With DFT (r2SCAN), we obtain for Cu [Fm-3m] (in compression along [100], other stresses relaxed) a shortest Cu-Cu distance (among the unstrained crystal's neighbours, at the highest stress) of 2.48 Å and a longest Cu-Cu distance (among the unstrained crystal's neighbours, at the highest stress) of 2.64 Å.